Computed values

r²SCAN+rVV10 predicts that an unsupported (100) nanosheet comprising 6 cationic layers of orthorhombic Pca21-HfO2 (Nd-doped in the outermost cation plane, 2 Hf replaced and 1 O removed per 1×2 cell of 51 Å², no adsorbates, polar axis c) (remark: not checked against measurements; the doped film is only metastable; includes a lasting rearrangement of the host) has a solution energy of Nd taking up hexagonal Nd2O3 and giving off monoclinic HfO2 of -0.248 eV per Nd and a doping-induced change in the vacuum level difference (dopant-side surface minus opposite surface) of -1.00 eV.